Simulation summary

heavily bismuth-doped 3C-SiC (F-43m) with 0.926% carbon-site substitution (4.5×10²⁰ cm⁻³), periodic charge-neutral doping, pristine r2SCAN lattice constants, SOC not included by TASK on r2SCAN geometries (remark: not checked against measurements; the valence band edge is ill-defined) -> theoretical mean energy of the Bi p level in the gap (above the valence band edge) 0.17 eV, theoretical bottom of the Bi p level in the gap (above the valence band edge) 0.13 eV, theoretical top of the Bi p level in the gap (above the valence band edge) 0.24 eV, filling of the Bi p level in the gap 100 %, share on Bi of the Bi p level in the gap 27 %